DFT results

OH/H-terminated Si(100)-(2×1) (one of each per dimer, all OH on the same side of the row) after replacement of 1.7 OH per nm² by Cl, recoil ejection of Cl from the surface, kick along the outward normal to the Cl atom, which has 1 Cl-Si bond to the surface and lies 0.10 Å below the highest atom, 1.18 nm² cell at 0 K by r²SCAN (remark: Bader's method divides the host's own bonds unreliably) → pre-recoil average Bader net charge of the silicon atoms bonded to it 0.50 e